{"compound": "Sr₄Sc₁₃Hf₆In₅C₈O₄", "space_group": "I4/mmm", "method": "r²SCAN", "G [GPa]": 56, "elastic modulus [GPa]": 137}
{"compound": "barium calcium telluride BaCaTe₂", "space_group": "Fd-3m", "method": "r²SCAN+rVV10", "G [GPa]": 22, "elastic modulus [GPa]": 54}
{"compound": "magnesium monosulfide (MgS)", "space_group": "Cm", "method": "r²SCAN", "G [GPa]": 50, "elastic modulus [GPa]": 122}
{"compound": "silver zinc fluoride AgZnF₃", "space_group": "Pm-3m", "method": "r²SCAN", "G [GPa]": 31, "elastic modulus [GPa]": 83}
{"compound": "Ca₂TeS", "space_group": "R-3m", "method": "r²SCAN+rVV10", "G [GPa]": 34, "elastic modulus [GPa]": 84}
{"compound": "cesium nickel iron oxide CsNi₃FeO₈", "space_group": "R-3m", "method": "r²SCAN+U", "G [GPa]": 29, "elastic modulus [GPa]": 74}
{"compound": "NaOsO3", "space_group": "P21/m", "method": "r²SCAN", "G [GPa]": 71, "elastic modulus [GPa]": 178}
{"compound": "Hf-Ti-Au compound HfTi₂Au₆", "space_group": "Immm", "method": "r²SCAN", "G [GPa]": 53, "elastic modulus [GPa]": 144}
{"compound": "nickel aluminum selenide Ni₂Al₄Se", "space_group": "R-3m", "method": "r²SCAN", "G [GPa]": 31, "elastic modulus [GPa]": 78}
{"compound": "mercury palladium iridium telluride Hg₃Pd₂Ir₃Te₆", "space_group": "Cmcm", "method": "r²SCAN", "G [GPa]": 25, "elastic modulus [GPa]": 68}
{"compound": "Sr10GaGe5", "space_group": "I422", "method": "r²SCAN", "G [GPa]": 18, "elastic modulus [GPa]": 44}
{"compound": "BiCuS2", "space_group": "Pnma", "method": "GGA-PBEsol", "G [GPa]": 26, "elastic modulus [GPa]": 68}